Simulation summary

Calculations on BiY4O4Cl (space group C2/m, no. 12) with HSE06 yield a calculated direct gap Eg^dir of 0.28 eV. With r²SCAN+rVV10, we obtain for CuSeO4·H2O (space group P-1, no. 2) a B0 of 45 GPa. With r2SCAN, we obtain for Cu4K3S8 (space group Imm2, no. 44) a formation enthalpy of -0.48 eV per atom. With HSE06, we obtain for K2MnSe2 (space group Ibam) a calculated direct gap Eg^dir of 3.33 eV. With r²SCAN+rVV10, we obtain for Ni2SiS4 (space group P4/nmm, no. 129) a density of 3.22 g/cm3, a formation energy ΔEcp relative to the most competing phases of 205 meV atom⁻¹ and a cohesive energy of the solid of 4.27 eV per atom. With r²SCAN+rVV10, we obtain for VNaCl3 (space group Pnma, no. 62) an energy of the lowest non-ferromagnetic order relative to the ferromagnetic state of -2 meV per magnetic atom. With DD-r²SCANH with spin-orbit coupling, we obtain for BiF3 (space group R-3, no. 148) a bandgap difference (lowest direct − fundamental, DD-r2SCANH) of 0.34 eV. With r2SCAN, we obtain for Pt2PaLu (space group Pmmn, no. 59) a formation enthalpy of -1.22 eV per atom. With HSEsol, we obtain for Cs2CuSbBr6 (space group Fm-3m) a calculated bandgap of 1.11 eV. Calculations on AlBe2Cl2F5 (space group C2/m, no. 12) with r2SCAN yield a total magnetic moment per atom of 0.00 μB per atom. Calculations on La2CdO2Se2 (space group P42/nmc) with PBE yield a formation enthalpy of -2.39 eV per atom. Calculations on Ni9Mg2La (space group R-3m, no. 166) with r2SCAN yield a volume of 13.4 Å3/atom.